Calculations on Na4LiI5 (Immm) with DFT-PBEsol yield a lowest ω_opt(Γ) (< 0 if imaginary) of -55.93 cm⁻¹. Calculations on the (110) surface of Nb2MoZn (P4/mmm) (6.9 Å film) with optB86b-vdW (remark: doubtful: it includes the strain energy of another functional's geometry) yield a surface energy γ of 2.46 J/m². Calculations on a neutral Mo vacancy (site 1 of 3) in Mo4NiCuAl10 (Pmmm) (32-atom cell) with DFT-r2SCAN yield an average displacement of first-nearest-neighbor atoms away from the defect site of 0.014 Å and a maximum atomic displacement in the host lattice of 0.187 Å. Calculations on the (110) facet of rock salt CeSb (film thickness 11.1 Å) with HISS yield a magnetic moment per atom of 0.51 μB per atom. With DFT-PBEsol, we obtain for a neutral Sc-on-Mg antisite in MgScCu4 (F-43m) (48-atom cell) a density of electronic states g(E) within roughly 0.4 eV on either side of the Fermi level of 0.562 states/eV per atom. With DFT-HSE06, we obtain for a neutral v(Nb) center (next to 12 Nb and 2 V) in Nb₇V (I4/mmm, tetragonal) (supercell size: 32 atoms, chemical potential limit: V-rich) (remark: doubtful: it includes the strain energy of another functional's geometry) a defect formation energy of 3.10 eV. With PET-OMat-S (machine-learned potential), we obtain for a Sc(Ta) center in MgTa₂Pd₉ (P4/mmm, tetragonal) (on 1 of 8 sublattice sites) an energy of substitution of -1.89 eV. With r²SCAN+rVV10, we obtain for Ag substituting for Pd in Pd2Sn4Sb (R-3m) (1 in 8) a density of electronic states g(E) within roughly 0.4 eV on either side of the Fermi level of 0.430 states/eV per atom.